DFT results

| crystal | case | theory | remark | built-in bias from the top-minus-bottom electron barrier difference at zero electric displacement [V] |
|---|---|---|---|---|
| short-circuited Al(001)/PbTiO₃(001)/Al(001) capacitor with a tetragonal P4mm film | 16 cation planes thick, TiO₂ bottom and PbO top terminations, fcc Al coherently strained to the film, atomically sharp monodomain model | TASK on r2SCAN+rVV10 geometries | not checked against measurements; carriers spilled into the film in r2SCAN+rVV10, so barriers and fields reflect a pinned band edge, not the interface; an electrode reconstructed; sensitive to the k-mesh; such voltages were far off in lab checks, mostly with the wrong sign | 0.77 |